Crystal  Space group  Case  Functional  Remark  Result
oxygen vacancy (V_O) close to the interface between amorphous HfO2 and amorphous In2O3  -  a-In2O3 side, 6.5 Å from interface 2, site with 4 In nearest neighbors  DFT-HSE06  one site in one model  total spin moment in charge state 0 0.00 Bohr magnetons; d_min(In–In) across the vacancy, q = 0 3.01 Å
H⁻ + HCOF⁺ ion-pair channel of gas-phase CH2FO under electron impact  -  parent molecule: fluoromethoxy radical  B2GP-PLYP-D3(BJ)//ωB97X-D3(BJ)  not checked against measurements  thermodynamic threshold (T = 0 K) 12.12 eV
gas-phase dissociative ionization e⁻ + AcOMe → CH3CO + OCH3⁺ (rearranged) + 2 e⁻  -  parent molecule: methyl acetate  PBE0-D3(BJ)//ωB97X-D3(BJ)  -  thermodynamic threshold (T = 0 K) 11.47 eV
pristine (0001) face of the α polymorph of Al2O3  -  ordered monolayer of the sulfonic acid C18H38O3S (R-SO3H → RSO3* + H*, R = octadecyl, H* on a surface anion)  optB88-vdW on rev-vdW-DF2 geometries  not checked against measurements; a small difference, which magnifies errors  energy change per molecule added on taking the packing density from 2.56 to 3.41 per nm² (negative if energy is released) -5.5 eV; energy change per molecule added on taking the packing density from 3.41 to 5.11 per nm² (negative if energy is released) -3.3 eV
low-density a-SiO2  -  one N2 molecule, site of lowest insertion energy in one supercell, nearest atom of the unperturbed glass 3.26 Å from its center, tightest contact N–O 3.17 Å  r2SCAN+rVV10  not checked against measurements; the glass is a bond-switching model  E(host + dissolved gas) − E(host) − E(free gas) -0.29 eV; change in zero-point energy on dissolution 0.02 eV
reaction Al(acac)(CH3)* → Al(acac)* + CH3* on Rh(111)  -  acac: acetylacetonate  optB88-vdW//rev-vdW-DF2  the same calculation in rev-vdW-DF2 missed its lab check  activation energy from the adsorbed reactant 0.69 eV
bare Si(100), with buckled dimers (p(2×2))  -  C atom (bonded to 3 H and C; one of 3 alike) of intact adsorbed tBuNH2, coverage 0.85 per nm²  r2SCAN ΔSCF on r2SCAN+rVV10 geometries  -  BE(C 1s) relative to E_vac of the surface prior to adsorption (single-line experimental calibration) 290.25 eV
second intermediate in the aqueous cleavage of the Sn-O bond of Sn(OH)3-OSn(OH)2CH3 (a cluster model of a tin-oxo resist) by HF  -  3 further explicit waters, etchant at 1 mol/L, a path on which the metal first binds the new group; at this point: with the bond whole and a new group other than water on the metal  ωB97M-V/SMD//B3LYP-D4  -  Sn(central)–O(leaving) Wiberg index 0.34; central Sn atomic charge (IAO) 1.99 e; IAO partial charge of the leaving oxygen atom -0.85 e; Wiberg bond order of the new Sn–F bond 0.46
an isolated pair of neutral O and Nb atoms  -  lowest electronic state found, classical scattering by the repulsive part of the potential, Nb striking O at rest, by laboratory energy  scalar-relativistic r2SCAN  not checked against measurements  stopping cross section due to elastic nuclear collisions at 681 eV 427 eV Å²; stopping cross section due to elastic nuclear collisions at 2042 eV 808 eV Å²; stopping cross section due to elastic nuclear collisions at 6807 eV 1350 eV Å²; stopping cross section due to elastic nuclear collisions at 20421 eV 1820 eV Å²
the gas-phase protolysis WO2Cl2 + HCOOH → WO2(HCOO)Cl + HCl  -  -  PW6B95-D3(BJ)//ωB97X-D3(BJ)  the same calculation in ωB97M-V missed its lab check on transition metals' reaction enthalpies  298 K reaction enthalpy 18.5 kJ/mol
NiAl (110) surface, no adsorbates  -  etch step CH3F(g) → CH3 (on 1 Al and 2 Ni) + F (on 1 Al) (CH3F breaking its C-F bond), 0.92 nm² surface cell  r2SCAN+rVV10  not checked against measurements  pre-reaction adsorption energy, negative for a bound state -0.31 eV; ΔE_rxn (separated reactants → product) -1.73 eV
amorphous In-Ga-Zn oxide (In:Ga:Zn = 1:4:1)  -  O atom (bonded to 3 Ga; 3.56 Å from the defect) at an O vacancy holding one H (charge +1; as H on metal; the missing O was bonded to 3 Ga; nearest metals Ga at 1.8 Å, Ga at 2.0 Å, Ga at 2.1 Å, Ga at 2.8 Å and Ga at 3.4 Å)  LAK on r2SCAN geometries  such values missed their lab check; a learned potential made the glass  ¹⁷O quadrupole coupling constant (C_Q) 5.37 MHz
oxygen vacancy (V_O) close to the interface between amorphous Al2O3 and amorphous In3GaZn2O8  -  0.4 Å into the amorphous Al2O3 from interface 1, total charge +1, reaction: H in the O vacancy → the vacancy + H on a nearby anion  DFT-r2SCAN  one path at one site in one model; not checked against measurements  forward reaction barrier 2.08 eV; backward barrier 0.90 eV; energy of the final state relative to the initial state 1.18 eV
amorphous Si3N4 surface with 4.3 NH2 nm⁻² and 4.3 NH nm⁻²  -  reaction Mo(cht)(CO)3 → Mo(cht)(CO)2* + CO (Mo(cht)(CO)3 = tricarbonyl(cycloheptatriene)molybdenum) at a full inhibitor layer of acetylacetone (enol) (bound by Hacac + NH2* → C5H7O2* + NH3; 3.4 per nm²), 1.16 nm² periodic slab, gas held at 10 Pa  transition-state theory on rev-vdW-DF2//r2SCAN+rVV10  not checked against measurements; from a constrained structure, not a true saddle; its edge-sharing tetrahedra may be unusually reactive; one patch of a glass that a learned potential made; the final products' energy is unknown; the slab has a lower form; with estimated vibrations  log10 of the net rate per site in s⁻¹ at 150 °C, for this reaction in the absence of competing ones -72.8; log10 of the net rate per site in s⁻¹ at 250 °C, for this reaction in the absence of competing ones -59.2; log10 of the net rate per site in s⁻¹ at 350 °C, for this reaction in the absence of competing ones -50.0
BaTiO3  P4mm  tetragonal perovskite structure, in shear on (010) along [100], other stresses relaxed  HSE06 on r2SCAN geometries  in r2SCAN the structure is unstable, or nearly so, even before it's strained; on a coarse k-mesh that may miss the band edges  Eg at σ_max(r2SCAN) 2.30 eV
gas-phase reaction Al(N(CH3)2)2Br → AlH(N(CH3)2)Br + CH3NCH2  -  -  CCSD(T)//PBE0-D3(BJ)  not checked against measurements  ΔH_298K of reaction 164.4 kJ/mol
germanium  -  rhodium on a lattice site, total spin moment of 1 μB in the 0 charge state and 0 μB in the -1 charge state  DFT-r2SCAN  a lower electronic state was found; such energies were too low in their lab check  vertical photoionization energy for electron emission from charge state -1 0.23 eV; classical (Franck-Condon) emission energy for radiative hole capture at charge -1 0.22 eV
gas-phase dissociation RhCp(C2H4)(CO) → RhCp(CO) + C2H4  -  -  B2GP-PLYP-D3(BJ)//ωB97X-D3(BJ)  not checked against measurements; a ground state's spin is unsure  dissociation energy at 0 K 2.19 eV
dissociation of an isolated TaHCl2 molecule into TaHCl and Cl⁻ upon capture of a free electron  -  -  ωB97M-V//ωB97X-D3(BJ)  not checked against measurements; a ground state's spin is unsure  thermodynamic threshold (T = 0 K) 1.71 eV
zinc blende silicon carbide  -  hydrogen interstitial defect paired with an oxygen dopant on a carbon site, lowest-energy structure taken separately for each charge  DD-r2SCAN  not checked against measurements  lowest diagonal component of the elastic dipole tensor in its principal axes, for charge state +1 and a Fermi level at the valence band edge (positive if it swells the crystal) 1.1 eV; median eigenvalue of Pij for q = +1 and EF = Ev (positive = lattice expansion) 1.5 eV; maximum eigenvalue of the elastic dipole tensor Pij for q = +1 and EF = E_VBM (positive = expansive) 13.6 eV
Ag(100) + 18.1 Br/nm² (adsorbed on the bare surface)  -  removal of one surface atom as Ag(g), 1.33 nm² surface cell  rev-vdW-DF2//r2SCAN+rVV10  not checked against measurements; a rebuilt layer, which a real surface needn't reach; an upper bound  removal energy at the easiest site found, with any ligands taken from the surface 3.31 eV
the reaction CH3C(O)2CHC(CH2)O* + O* → CH3C(O)2CHC(CH)O* + OH* on Mo(110)  -  -  rev-vdW-DF2  this method missed its lab check  ΔE‡ from the separately adsorbed reactants 1.52 eV
bulk solid MgCl2  R-3m  etch reaction MgCl2(s) + THF(g) → MgCl2(THF)(g)  rev-vdW-DF2//r2SCAN+rVV10  only r2SCAN+rVV10 has a lab check's verdict  overall reaction energy per removed atom 1.19 eV
SiMe2(NMe2)2 adsorbed on hydroxylated monoclinic HfO2(-111), with 2.3 terminal OH, 2.3 bridging OH and 2.3 H2O per nm²  -  adsorbed without dissociation, 0.76/nm²  r2SCAN+rVV10  -  min. d(H–Hf), adsorbate H to surface Hf 2.43 Å; min. d(H···N), H-bond with surface O-H as the donor 1.85 Å; largest Si-N bond length change upon adsorption 0.038 Å; largest C-N bond length change upon adsorption 0.017 Å; largest Si-C bond length change upon adsorption -0.014 Å